DFT results

Cu2Au4Al in I4/mmm / r2SCAN / interband part of Im ε(ω) at a photon energy of 3 eV 8.1 / interband part of Im ε(ω) at a photon energy of 5 eV 5.1